{"compound": "amorphous ternary oxide containing indium and gallium in a mole ratio of 1 to 2", "system": "Ga atom (bonded to 5 O; 3.30 Å from the defect) at an O vacancy with one H 3.6 Å away (charge -1; as H on metal; the missing O was bonded to 1 In and 2 Ga; the metals nearest to the vacant site are In at 1.5 Å, Ga at 1.7 Å, In at 2.5 Å, Ga at 3.0 Å and Ga at 3.3 Å)", "method": "DFT (r2SCAN)", "remark": "such values missed their lab check; a learned potential made the glass; metals trap two of the electrons, and in HSE06 such forms are almost never as stable as charge +1", "⁷¹Ga quadrupole coupling C_Q (eQV_zz/h) [MHz]": 9.1, "EFG asymmetry parameter η": 0.29}
{"compound": "amorphous ternary oxide containing gallium and zinc in a mole ratio of 2 to 1", "system": "Ga atom (bonded to 4 O; 3.48 Å from the defect) at interstitial H (charge -1; as H on metal; nearest metals Zn at 1.7 Å, Ga at 1.7 Å, Ga at 2.8 Å, Ga at 3.0 Å and Ga at 3.4 Å)", "method": "DFT (r2SCAN)", "remark": "such values missed their lab check; a learned potential made the glass; usually not the lowest form at this charge", "⁷¹Ga quadrupole coupling C_Q (eQV_zz/h) [MHz]": -17.5, "EFG asymmetry parameter η": 0.40}
{"compound": "amorphous Ga2O3", "system": "Ga atom (bonded to 4 O at 1.83 to 1.92 Å), defect-free, quenched sample 7", "method": "r2SCAN with semicore states", "remark": "such values missed their lab check; a learned potential made the glass", "⁷¹Ga quadrupole coupling C_Q (eQV_zz/h) [MHz]": 30.9}
{"compound": "amorphous ternary oxide containing indium and gallium in a mole ratio of 1 to 5", "system": "Ga atom (bonded to 5 O; 3.79 Å from the defect) at an O vacancy holding one H (charge -1; as H on metal; the missing O was bonded to 3 Ga; nearest metals Ga at 1.9 Å, Ga at 2.1 Å, Ga at 2.2 Å, Ga at 3.2 Å and Ga at 3.3 Å)", "method": "HSE06 on r2SCAN geometries", "remark": "such values missed their lab check; a learned potential made the glass; metals trap two of the electrons, and in HSE06 such forms are almost never as stable as charge +1", "⁷¹Ga quadrupole coupling C_Q (eQV_zz/h) [MHz]": 15.5}
{"compound": "amorphous ternary oxide containing gallium and zinc in a mole ratio of 1 to 1", "system": "Ga atom (bonded to 4 O; 3.44 Å from the defect) at an O vacancy with one H 2.2 Å away (charge -1; as H on metal; the missing O was bonded to 1 Ga and 3 Zn; the metals nearest to the vacant site are Zn at 1.5 Å, Zn at 1.9 Å, Zn at 2.1 Å, Ga at 2.3 Å and Ga at 3.4 Å)", "method": "HSE06 on r2SCAN geometries", "remark": "such values missed their lab check; a learned potential made the glass; the structure isn't a minimum in HSE06; metals trap two of the electrons", "⁷¹Ga quadrupole coupling C_Q (eQV_zz/h) [MHz]": 17.6}
{"compound": "amorphous multicomponent oxide with In, Ga and Zn cations in a mole ratio of 1:4:1", "system": "Ga atom (neighbours O at 1.81, 1.87, 1.93, 2.03 and 2.05 Å; nearest metal Ga at 2.88 Å; 2.51 Å from the defect) at interstitial H (charge +1; as a hydroxyl; nearest metals Ga at 2.5 Å, Ga at 2.5 Å, Ga at 2.8 Å, Ga at 2.8 Å and In at 3.0 Å)", "method": "DFT (r2SCAN)", "remark": "such values missed their lab check; a learned potential made the glass", "⁷¹Ga quadrupole coupling C_Q (eQV_zz/h) [MHz]": -22.2, "EFG asymmetry parameter η": 0.01}